Calculated properties

PBEsol predicts that ordered Hg0.2Zn0.8S0.2Te0.8 (I-4, tetragonal) has a formation energy from the elements of -0.4 eV atom⁻¹.

r2SCAN predicts that Na2SnCl6 (P-31m) has a formation energy from the elements of -1.5 eV atom⁻¹.

rVV10 predicts that ZrHf2Se4Te2 (P3m1, trigonal) has a formation energy from the elements of -1.1 eV atom⁻¹.

PBEsol predicts that Pb3CdSe2Te2 (R3m, rhombohedral) has a formation energy from the elements of -0.3 eV atom⁻¹.